{"compound": "FrHoCdSe3", "space_group": "Cmcm", "method": "r2SCAN+rVV10 shifted to the HSE06 gap", "long-wavelength refractive index": 2.33, "clamped-ion dielectric permittivity ε(∞)": 5.42, "refractive index at 589 nm": 2.47, "optical birefringence (λ → ∞)": 0.121, "refractive-index anisotropy at 589 nm": 0.157, "Abbe's number": 12}
{"compound": "Fe2B2O5", "space_group": "P-1", "method": "r2SCAN+U shifted to the HSE06 gap", "long-wavelength refractive index": 1.78, "clamped-ion dielectric permittivity ε(∞)": 3.18, "refractive index at 589 nm": 1.81, "optical birefringence (λ → ∞)": 0.093, "refractive-index anisotropy at 589 nm": 0.097, "Abbe's number": 43}
{"compound": "BaCo2(PO4)2", "space_group": "R-3", "method": "r2SCAN+U shifted to the HSE06 gap", "long-wavelength refractive index": 1.75, "clamped-ion dielectric permittivity ε(∞)": 3.06, "refractive index at 589 nm": 1.77, "optical birefringence (λ → ∞)": 0.010, "refractive-index anisotropy at 589 nm": 0.010, "Abbe's number": 54}
{"compound": "Sr4As2O", "space_group": "I4/mmm", "method": "r2SCAN+rVV10 shifted to the HSE06 gap", "long-wavelength refractive index": 2.58, "clamped-ion dielectric permittivity ε(∞)": 6.66, "refractive index at 589 nm": 3.01, "optical birefringence (λ → ∞)": 0.088, "refractive-index anisotropy at 589 nm": 0.263, "photon energy at which the direct absorption coefficient reaches 1 μm⁻¹ [eV]": 1.92}